Calculated properties

In experiments on bulk Zr (hexagonal, P63/mmc), the band gap is 0 eV (a metal, no gap). PBEsol+SOC predicts that a (110)-oriented surface of Zr (Fm-3m, no. 225) (14.2 Å film) has a computed electronic band gap of 0.00 eV.
MACE-MPA-0 (machine-learned potential) predicts that IrO4Ti (I41md, no. 109) has an average volume per atom of 11.0 A^3/atom.